Simulation summary

Formula; Symmetry; Method; Result
tetragonal CaCuSi₄O₁₀; P4/ncc; r2SCAN+U; "mean Bader charge (Ca) 1.66 e; mean Bader charge (Cu) 1.27 e; mean Bader charge (Si) 3.35 e; mean Bader charge (O) -1.63 e"
orthorhombic NiSnGe; Pnma; r2SCAN meta-GGA; "nearest neighbours (Ni–Ge) 2.44 Å; nearest neighbours (Ni–Sn) 2.57 Å"
Cs4Rb3NaCl8; R-3m; r2SCAN+rVV10; "quadrupole coupling size (Na) 0.268 MHz; highest NQR line (Na) 0.134 MHz"
orthorhombic La₅Ge₂Bi₂; Cmce; r2SCAN+rVV10; "field gradient Vzz (Ge) 5.47 ×10²¹ V/m²; field gradient's asymmetry (Ge) 0.23; quadrupole coupling size (Ge) 25.9 MHz; highest NQR line (Ge) 4.30 MHz; field gradient Vzz (Bi) 14.1 ×10²¹ V/m²; field gradient's asymmetry (Bi) 0.98"